Simulation summary

[DFT (r2SCAN)] Ca5MgGa4 in P4/mmm, no. 123: Vzz at the Mg nucleus = 0.14 ×10²¹ V/m², EFG asymmetry parameter η at the Mg site = 0.00, magnitude of the Mg quadrupole coupling constant = 0.656 MHz, max. NQR freq. (Mg) = 0.197 MHz
[r²SCAN+U+rVV10] KAg2CuCl6 in P1, no. 1: Vzz at the K nucleus = -0.96 ×10²¹ V/m², EFG asymmetry parameter η at the K site = 0.97, magnitude of the K quadrupole coupling constant = 1.40 MHz, max. NQR freq. (K) = 0.804 MHz, Vzz at the Cu nucleus = -13.2 ×10²¹ V/m², EFG asymmetry parameter η at the Cu site = 0.35
[r²SCAN+rVV10] AgAlSe2 in P-4m2, no. 115: Vzz at the Ag nucleus = -6.41 ×10²¹ V/m², EFG asymmetry parameter η at the Ag site = 0.00, Vzz at the Al nucleus = 0.56 ×10²¹ V/m², EFG asymmetry parameter η at the Al site = 0.00, magnitude of the Al quadrupole coupling constant = 1.99 MHz, max. NQR freq. (Al) = 0.596 MHz
[r²SCAN+rVV10] LiSr3Bi2H in Pnma, no. 62: Vzz at the Li nucleus = 0.096 ×10²¹ V/m², EFG asymmetry parameter η at the Li site = 0.43, magnitude of the Li quadrupole coupling constant = 0.093 MHz, max. NQR freq. (Li) = 0.048 MHz, Vzz at the H nucleus = -0.031 ×10²¹ V/m², EFG asymmetry parameter η at the H site = 0.19
[DFT (r2SCAN)] Tm4Rh7Ge6 in Im-3m, no. 229: Vzz at the Ge nucleus = 2.76 ×10²¹ V/m², EFG asymmetry parameter η at the Ge site = 0.00, magnitude of the Ge quadrupole coupling constant = 13.1 MHz, max. NQR freq. (Ge) = 2.18 MHz
[r²SCAN+rVV10] RbCuCl2 in R-3m: Vzz at the Rb nucleus = 2.29 ×10²¹ V/m², EFG asymmetry parameter η at the Rb site = 0.00, magnitude of the Rb quadrupole coupling constant = 7.39 MHz, max. NQR freq. (Rb) = 3.70 MHz, Vzz at the Cu nucleus = -8.70 ×10²¹ V/m², EFG asymmetry parameter η at the Cu site = 0.00
[r²SCAN+rVV10] quadruple perovskite Cs4Bi2CdCl12: Vzz at the Bi nucleus = -6.08 ×10²¹ V/m², EFG asymmetry parameter η at the Bi site = 0.00, magnitude of the Bi quadrupole coupling constant = 62.1 MHz, max. NQR freq. (Bi) = 10.3 MHz, Vzz at the Cd nucleus = -0.26 ×10²¹ V/m², EFG asymmetry parameter η at the Cd site = 0.00
[DFT (r2SCAN)] AgPbRhF6 in P42nm, no. 102: Vzz at the Ag nucleus = -2.20 ×10²¹ V/m², EFG asymmetry parameter η at the Ag site = 0.72, Vzz at the Pb nucleus = 7.32 ×10²¹ V/m², EFG asymmetry parameter η at the Pb site = 0.44, Vzz at the Rh nucleus = 2.86 ×10²¹ V/m², EFG asymmetry parameter η at the Rh site = 0.10
[DFT (r2SCAN)] RbLuBeF6 in P21/m, no. 11: Vzz at the Rb nucleus = 1.60 ×10²¹ V/m², EFG asymmetry parameter η at the Rb site = 0.57, magnitude of the Rb quadrupole coupling constant = 5.15 MHz, max. NQR freq. (Rb) = 2.71 MHz, Vzz at the Lu nucleus = -8.06 ×10²¹ V/m², EFG asymmetry parameter η at the Lu site = 0.95
[DFT (r2SCAN)] SrCoGa3 in P63/mmc, no. 194: Vzz at the Co nucleus = 1.68 ×10²¹ V/m², EFG asymmetry parameter η at the Co site = 0.00, magnitude of the Co quadrupole coupling constant = 17.1 MHz, max. NQR freq. (Co) = 3.66 MHz
[DFT (r2SCAN)] YbNi2B2C in I4/mmm, no. 139: Vzz at the Ni nucleus = 2.54 ×10²¹ V/m², EFG asymmetry parameter η at the Ni site = 0.00, magnitude of the Ni quadrupole coupling constant = 9.97 MHz, max. NQR freq. (Ni) = 4.98 MHz, Vzz at the B nucleus = -1.33 ×10²¹ V/m², EFG asymmetry parameter η at the B site = 0.00
[DFT (r2SCAN)] YScTeO6 in P-31c, no. 163: Vzz at the Y nucleus = -0.67 ×10²¹ V/m², EFG asymmetry parameter η at the Y site = 0.00, Vzz at the Sc nucleus = 2.94 ×10²¹ V/m², EFG asymmetry parameter η at the Sc site = 0.00, magnitude of the Sc quadrupole coupling constant = 15.6 MHz, max. NQR freq. (Sc) = 3.35 MHz
[DFT (r2SCAN)] YSc2Fe in P4/mmm, no. 123: Vzz at the Y nucleus = -7.03 ×10²¹ V/m², EFG asymmetry parameter η at the Y site = 0.00, Vzz at the Sc nucleus = 0.13 ×10²¹ V/m², EFG asymmetry parameter η at the Sc site = 0.00, magnitude of the Sc quadrupole coupling constant = 0.701 MHz, max. NQR freq. (Sc) = 0.150 MHz
[DFT (r2SCAN)] VPt12Ga3 in P4/mmm: Vzz at the V nucleus = -2.56 ×10²¹ V/m², EFG asymmetry parameter η at the V site = 0.00, magnitude of the V quadrupole coupling constant = 3.22 MHz, max. NQR freq. (V) = 0.690 MHz
[r²SCAN+rVV10] Tl2PbPaBr8 in P2/m, no. 10: Vzz at the Tl nucleus = 10.5 ×10²¹ V/m², EFG asymmetry parameter η at the Tl site = 0.24, Vzz at the Pb nucleus = -24.4 ×10²¹ V/m², EFG asymmetry parameter η at the Pb site = 0.37
[DFT (r2SCAN)] Au6Zn8Sn in R-3: Vzz at the Sn nucleus = 15.7 ×10²¹ V/m², EFG asymmetry parameter η at the Sn site = 0.00
[DFT (r2SCAN)] Rb5IO6 in C2/m, no. 12: Vzz at the I nucleus = -0.49 ×10²¹ V/m², EFG asymmetry parameter η at the I site = 0.48, magnitude of the I quadrupole coupling constant = 8.20 MHz, max. NQR freq. (I) = 2.36 MHz
[DFT (r2SCAN)] LaCo4Ge2 in P42/mnm, no. 136: Vzz at the La nucleus = 2.80 ×10²¹ V/m², EFG asymmetry parameter η at the La site = 0.64, magnitude of the La quadrupole coupling constant = 14.0 MHz, max. NQR freq. (La) = 2.86 MHz, Vzz at the Co nucleus = 2.42 ×10²¹ V/m², EFG asymmetry parameter η at the Co site = 0.87
[DFT (r2SCAN)] ScZrCu in I4mm, no. 107: Vzz at the Sc nucleus = -0.90 ×10²¹ V/m², EFG asymmetry parameter η at the Sc site = 0.00, magnitude of the Sc quadrupole coupling constant = 4.81 MHz, max. NQR freq. (Sc) = 1.03 MHz, Vzz at the Zr nucleus = -0.61 ×10²¹ V/m², EFG asymmetry parameter η at the Zr site = 0.00
[DFT (r2SCAN)] SrAg8In4 in I4/mmm, no. 139: Vzz at the In nucleus = -4.95 ×10²¹ V/m², EFG asymmetry parameter η at the In site = 0.15, magnitude of the In quadrupole coupling constant = 92.3 MHz, max. NQR freq. (In) = 15.4 MHz
[r²SCAN+U+rVV10] CsPb2CrBr8 in P-1, no. 2: Vzz at the Cr nucleus = 0.59 ×10²¹ V/m², EFG asymmetry parameter η at the Cr site = 0.41, magnitude of the Cr quadrupole coupling constant = 2.15 MHz, max. NQR freq. (Cr) = 1.10 MHz
[r²SCAN+rVV10] FrAsH in C2/m: Vzz at the Fr nucleus = 14.7 ×10²¹ V/m², EFG asymmetry parameter η at the Fr site = 0.38, Vzz at the As nucleus = -34.7 ×10²¹ V/m², EFG asymmetry parameter η at the As site = 0.35, magnitude of the As quadrupole coupling constant = 261 MHz, max. NQR freq. (As) = 133 MHz
[DFT (r2SCAN)] NbRh in Pmma, no. 51: Vzz at the Nb nucleus = 0.70 ×10²¹ V/m², EFG asymmetry parameter η at the Nb site = 0.90, magnitude of the Nb quadrupole coupling constant = 5.38 MHz, max. NQR freq. (Nb) = 0.835 MHz, Vzz at the Rh nucleus = -3.32 ×10²¹ V/m², EFG asymmetry parameter η at the Rh site = 0.78
[DFT (r2SCAN)] CsTlRuF6 in Imm2: Vzz at the Tl nucleus = -7.33 ×10²¹ V/m², EFG asymmetry parameter η at the Tl site = 0.82, Vzz at the Ru nucleus = 21.5 ×10²¹ V/m², EFG asymmetry parameter η at the Ru site = 0.09, magnitude of the Ru quadrupole coupling constant = 239 MHz, max. NQR freq. (Ru) = 71.6 MHz